Computed values

Formula & Space group & Case & Theory & Result \\
\hline
Rh2Pd & P-3m1 & neutral B interstitial, 27-atom cell & DFT-LDA & electronic density of states near the Fermi level (within about 0.4 eV) 1.486 states/eV per atom \\
Nb$_{5}$Fe$_{4}$Si$_{4}$ & I4/m, No. 87 & neutral Fe on the Nb site (Fe$_{\mathrm{Nb}}$) (12-fold site), periodic cell with 26 atoms & TM & electronic density of states near the Fermi level (within about 0.4 eV) 0.781 states/eV per atom; spin polarisation near the Fermi level -13.56 %; total spin moment per cell 16.67 μ_B; maximum spin magnetic moment on a single atom 1.991 μ_B \\